DFT results

Within DFT (r2SCAN), Al3GaP3As (Pmm2) is found to have a lowest optical phonon frequency at Γ (imaginary shown as negative) of 95.31 cm^-1, a mean electronic dielectric constant ε∞ of 8.059 and a directionally averaged long-wavelength refractive index of 2.839. AlGa3Sb2As2 (Pmm2, #25) was studied in DFT-LDA, where its calculated bandgap energy equals 0.00 eV. Within DFT (r2SCAN), AlInPd2 (P4/mmm, #123) is found to have a ρph(300 K) in the ab plane of 8.310 μΩ cm, a c-axis electron-phonon resistivity at 300 K of 9.353 μΩ cm, an electron-phonon interaction constant lambda of 0.391 and an electron mean free path (EMFP) at 300 K of 12.42 nm. Within DFT (PBEsol), CuZrGe (P-62m, #189) is found to have an enthalpy of formation of -0.60 eV per atom.